{"formula": "the gas-phase dissociative electron attachment e⁻ + CoO(OH) → Co(OH) + O⁻", "xc": "r²SCAN-D4//ωB97X-D3(BJ)", "remark": "not checked against measurements", "thermochemical threshold energy at 0 K [eV]": 3.46}
{"formula": "gas-phase dissociative electron attachment e⁻ + Ni(OH)(Me-amd) → Ni(OH) + Me-amd⁻", "case": "Me-amd: N,N'-dimethylacetamidinato", "xc": "r²SCAN-D4//ωB97X-D3(BJ)", "remark": "not checked against measurements", "thermochemical threshold energy at 0 K [eV]": 2.20}
{"formula": "gas-phase reaction e + Ga(NCO)₃ → NCO⁺ + Ga(NCO)₂ + 2e", "xc": "PBE0-D3(BJ)//ωB97X-D3(BJ)", "remark": "not checked against measurements", "thermochemical threshold energy at 0 K [eV]": 15.85}
{"formula": "Mg(O₂CH)⁻ + O₂CH channel of dissociative attachment to Mg(O₂CH)₂ in the gas phase", "xc": "B2GP-PLYP-D3(BJ)//ωB97X-D3(BJ)", "remark": "not checked against measurements", "thermochemical threshold energy at 0 K [eV]": 4.80}
{"formula": "electron-induced loss of a singly charged chlorine cation from gas-phase SiCl₃(SH) leaving neutral SiCl₂(SH) and 2 free electrons", "xc": "B2GP-PLYP-D3(BJ)//ωB97X-D3(BJ)", "remark": "not checked against measurements", "thermochemical threshold energy at 0 K [eV]": 17.44}
{"formula": "formation of the AlCl(NSi₂H₆)⁺/Cl⁻ ion pair (cation rearranged) in electron collisions with free AlCl₂(NSi₂H₆) molecules", "xc": "PBE0-D3(BJ)//ωB97X-D3(BJ)", "remark": "not checked against measurements", "thermochemical threshold energy at 0 K [eV]": 8.28}
{"formula": "gas-phase dissociative electron attachment e⁻ + LaMe → La⁻ + CH3", "xc": "B2GP-PLYP-D3(BJ)//ωB97X-D3(BJ)", "remark": "not checked against measurements; an atom's spin-orbit lowering may be too small", "thermochemical threshold energy at 0 K [eV]": 2.37}
{"formula": "gas-phase ion-pair formation e⁻ + Se(OH)(OEt) → Se(OEt)⁺ + OH⁻ + e⁻", "xc": "ωB97M-V//ωB97X-D3(BJ)", "remark": "not checked against measurements", "thermochemical threshold energy at 0 K [eV]": 9.69}
{"formula": "Br⁻ production by DEA to gas-phase MoOBr₄ with MoOBr₃ as the neutral fragment", "xc": "PBE0-D3(BJ)//ωB97X-D3(BJ)", "remark": "not checked against measurements", "thermochemical threshold energy at 0 K [eV]": -1.88}
{"formula": "gas-phase dissociative ionization e⁻ + Ru(allyl)2(CO) → Ru(allyl)(CO) + allyl⁺ + 2 e⁻", "xc": "PBE0-D3(BJ)//ωB97X-D3(BJ)", "remark": "not checked against measurements", "thermochemical threshold energy at 0 K [eV]": 10.97}
{"formula": "InCl₂⁻ + PH₃ channel of dissociative attachment to InCl₂(PH₃) in the gas phase", "xc": "PBE0-D3(BJ)//ωB97X-D3(BJ)", "remark": "not checked against measurements", "thermochemical threshold energy at 0 K [eV]": -2.73}
{"formula": "electron-induced loss of a singly charged fluorine cation from gas-phase SiF₂(NH₂)₂ leaving neutral SiF(NH₂)₂ and 2 free electrons", "xc": "ωB97M-V//ωB97X-D3(BJ)", "remark": "not checked against measurements", "thermochemical threshold energy at 0 K [eV]": 24.54}
{"formula": "reaction GeCl₂(NH₃)(g) + e⁻ → GeCl(NH₃)⁺(g) + Cl(g) + 2e⁻", "xc": "ωB97M-V//ωB97X-D3(BJ)", "remark": "not checked against measurements", "thermochemical threshold energy at 0 K [eV]": 10.41}
{"formula": "the gas-phase dissociative ionization e⁻ + In(SH)3 → In(SH)2⁺ + SH + 2 e⁻", "xc": "r²SCAN-D4//ωB97X-D3(BJ)", "remark": "not checked against measurements", "thermochemical threshold energy at 0 K [eV]": 10.20}
{"formula": "gas-phase dissociative ionization e⁻ + GeMe3(OSiH3) → GeMe3⁺ + SiH3O + 2 e⁻", "xc": "PBE0-D3(BJ)//ωB97X-D3(BJ)", "remark": "not checked against measurements", "thermochemical threshold energy at 0 K [eV]": 10.90}
{"formula": "the gas-phase dissociative electron attachment e⁻ + nBuNH2 → NH2CH2CH2 + C2H5⁻", "case": "parent molecule: butylamine", "xc": "r²SCAN-D4//ωB97X-D3(BJ)", "remark": "not checked against measurements", "thermochemical threshold energy at 0 K [eV]": 3.76}
{"formula": "gas-phase ion-pair process e⁻ + SbBr₂(NH₂) → SbBr₂⁺ + NH₂⁻ + e⁻", "xc": "r²SCAN-D4//ωB97X-D3(BJ)", "remark": "not checked against measurements", "thermochemical threshold energy at 0 K [eV]": 10.19}
{"formula": "gas-phase reaction e + W(CO)₂(NO) → CO⁺ + W(CO)(NO) + 2e", "xc": "ωB97M-V//ωB97X-D3(BJ)", "remark": "not checked against measurements", "thermochemical threshold energy at 0 K [eV]": 16.05}
{"formula": "electron ionization of gaseous NO with loss of a neutral oxygen atom to leave N⁺ + 2e⁻", "xc": "ωB97M-V//ωB97X-D3(BJ)", "remark": "not checked against measurements", "thermochemical threshold energy at 0 K [eV]": 21.09}
{"formula": "the gas-phase dissociative ionization e⁻ + WPhCl5 → WCl5 + Ph⁺ + 2 e⁻", "xc": "ωB97M-V//ωB97X-D3(BJ)", "remark": "not checked against measurements; far from the other functionals", "thermochemical threshold energy at 0 K [eV]": 9.34}
{"formula": "gas-phase electron-impact dissociative ionization AuI + e⁻ → I⁺ + Au + 2e⁻", "xc": "r²SCAN-D4//ωB97X-D3(BJ)", "remark": "not checked against measurements; includes a large, rough spin-orbit shift", "thermochemical threshold energy at 0 K [eV]": 12.83}
{"formula": "electron-induced loss of a singly charged chlorine cation from gas-phase IrOCl₂ leaving neutral IrOCl and 2 free electrons", "xc": "r²SCAN-D4//ωB97X-D3(BJ)", "remark": "not checked against measurements", "thermochemical threshold energy at 0 K [eV]": 16.32}
{"formula": "gas-phase ion-pair formation e⁻ + SiF2(OEt) → SiF(OEt)⁺ + F⁻ + e⁻", "xc": "PBE0-D3(BJ)//ωB97X-D3(BJ)", "remark": "not checked against measurements", "thermochemical threshold energy at 0 K [eV]": 10.47}
{"formula": "gas-phase ion-pair formation e⁻ + SiMe(NCO) → Si(NCO)⁺ + CH3⁻ + e⁻", "xc": "PBE0-D3(BJ)//ωB97X-D3(BJ)", "remark": "not checked against measurements", "thermochemical threshold energy at 0 K [eV]": 10.15}
{"formula": "F⁻ production by DEA to gas-phase WH₂F₂ with WH₂F as the neutral fragment", "xc": "PBE0-D3(BJ)//ωB97X-D3(BJ)", "remark": "not checked against measurements; a ground state's spin is unsure", "thermochemical threshold energy at 0 K [eV]": 2.46}
{"formula": "gas-phase dissociative electron attachment e⁻ + SeMe(vinyl) → SeMe + C2H3⁻", "xc": "PBE0-D3(BJ)//ωB97X-D3(BJ)", "remark": "not checked against measurements", "thermochemical threshold energy at 0 K [eV]": 2.59}
{"formula": "reaction CF₃OCHF₂(g) + e⁻ → CF₃OCF₂⁺(g) + H(g) + 2e⁻", "case": "parent molecule: difluoromethyl trifluoromethyl ether", "xc": "PBE0-D3(BJ)//ωB97X-D3(BJ)", "thermochemical threshold energy at 0 K [eV]": 12.40}
{"formula": "gas-phase ion-pair formation e⁻ + IrMe(CO)3 → IrMe(CO)2⁻ + CO⁺ + e⁻", "xc": "B2GP-PLYP-D3(BJ)//ωB97X-D3(BJ)", "remark": "not checked against measurements", "thermochemical threshold energy at 0 K [eV]": 14.21}
{"formula": "Mo(CO)(NH₃)⁻ + CO⁺ ion-pair channel of gas-phase Mo(CO)₂(NH₃) under electron impact", "xc": "B2GP-PLYP-D3(BJ)//ωB97X-D3(BJ)", "remark": "not checked against measurements; the double hybrid and the other functionals disagree; a ground state's spin is unsure", "thermochemical threshold energy at 0 K [eV]": 15.97}
{"formula": "the gas-phase dissociative electron attachment e⁻ + WF5(NH2) → WF4(NH2) + F⁻", "xc": "ωB97M-V//ωB97X-D3(BJ)", "remark": "not checked against measurements", "thermochemical threshold energy at 0 K [eV]": 0.93}
{"formula": "gas-phase dissociative electron attachment e⁻ + SiH3(NHtBu) → SiH2(NHtBu) + H⁻", "xc": "r²SCAN-D4//ωB97X-D3(BJ)", "remark": "not checked against measurements", "thermochemical threshold energy at 0 K [eV]": 2.93}
{"formula": "ion-pair production in the gas phase (e + CrO₂Cl → CrOCl⁺ + O⁻ + e)", "xc": "B2GP-PLYP-D3(BJ)//ωB97X-D3(BJ)", "remark": "not checked against measurements; spin-contaminated; a ground state's spin is unsure", "thermochemical threshold energy at 0 K [eV]": 11.46}